* Co2Fe0.5Hf0.5Al (space group Fm-3m, #225), disordered solid solution: r²SCAN mixing energy 47.6 meV/atom, interaction parameter 0.761 eV per shared site, net spin moment 0.75 μB/atom, density 8.73 g/cm³, volume above Vegard's law -0.1 %
* GdTa0.5Nb0.5O4 (space group C2/c, #15), disordered solid solution: r²SCAN mixing energy 0.4 meV/atom, interaction parameter 0.009 eV per shared site, net spin moment 0.00 μB/atom, density 7.83 g/cm³, volume above Vegard's law -0.1 %
* Sr0.333Ca0.667Ta2O6 (space group Pnma, #62), disordered solid solution: r²SCAN mixing energy 4.3 meV/atom, interaction parameter 0.173 eV per shared site, density 7.48 g/cm³, volume above Vegard's law 0.1 %
* W(Te0.3665Se0.6335)2 (space group P63/mmc, #194), disordered solid solution: r2SCAN+rVV10 mixing energy 17.4 meV/atom, interaction parameter 0.113 eV per shared site, density 9.19 g/cm³, volume above Vegard's law 1.4 %
* Cr2Ga0.25Ge0.75C (space group P63/mmc, #194), disordered solid solution: r²SCAN mixing energy -0.9 meV/atom, interaction parameter -0.019 eV per shared site, density 6.58 g/cm³, volume above Vegard's law -0.4 %
* FePdMnAl (space group I4mm), random alloy: r²SCAN mixing energy 53.3 meV/atom, interaction parameter 0.426 eV per shared site, net spin moment 0.00 μB/atom, density 7.42 g/cm³, volume above Vegard's law -1.1 %
* Zn0.75Mg0.25GeAs2 (space group I-42d, #122), disordered solid solution: r²SCAN mixing energy 5.9 meV/atom, interaction parameter 0.126 eV per shared site, density 5.00 g/cm³, volume above Vegard's law 0.0 %
* AlAs0.969N0.031 (space group F-43m), random alloy: r²SCAN mixing energy 29.4 meV/atom, interaction parameter 1.975 eV per shared site, density 3.72 g/cm³, volume above Vegard's law -0.2 %
* SrHf0.5Ru0.5O3 (space group I4/mcm, #140), disordered solid solution: r²SCAN (remark: The cell didn't keep the structure that is given, since the atoms of one kind of site moved 0.26 Å together, so its values are those of a distorted form) mixing energy -0.2 meV/atom, interaction parameter -0.004 eV per shared site, net spin moment 0.20 μB/atom, density 7.10 g/cm³, volume above Vegard's law -0.1 %
* Pb0.5Mn0.5Se (space group Fm-3m), random alloy: r2SCAN+rVV10 mixing energy 67.4 meV/atom, interaction parameter 0.539 eV per shared site, net spin moment 0.00 μB/atom, density 7.04 g/cm³, volume above Vegard's law 3.3 %
* Sr0.5Ca1.5SiO4 (space group P21/c), random alloy: r²SCAN mixing energy 10.4 meV/atom, interaction parameter 0.194 eV per shared site, density 3.66 g/cm³, volume above Vegard's law 0.4 %
* W(S0.9395Te0.0605)2 (space group R3m, #160), disordered solid solution: r2SCAN+rVV10 mixing energy 9.0 meV/atom, interaction parameter 0.238 eV per shared site, density 7.67 g/cm³, volume above Vegard's law 1.1 %